At the HSE06 level, RhNiSi4 in R-3m shows a bulk modulus of 174 GPa.

At the LDA level, InScS2 in #166 shows a bulk modulus of 61 GPa.

At the PET-OMAD-S (machine-learned potential) level, SnSr2S3 in #15 shows a bulk modulus of 49 GPa.

At the PBEsol level, Ti2NP in #160 shows a bulk modulus of 212 GPa.